Computed values

At the r2SCAN level, nitrogen substituting for oxygen in magnesium monoxide (Fm-3m) (electrically neutral, paramagnetic with 1 unpaired e⁻) shows a distance from N to Mg (the 6 nearest Mg) of 2.13 Å and a stretching force constant between N and Mg (the 6 nearest Mg) of 3.1 eV/Å².